DFT results

Within r2SCAN, Pd9Au2Bi4 (P-3m1) is found to have a density of states at the Fermi level of 0.31 per eV per atom. Within r2SCAN+rVV10, C22H40N10O8 (P-1, no. 2) is found to have a hole effective mass at 3° from [1−10] of 20 m_e and a hole effective mass at 9° from [11−1] of 27 m_e.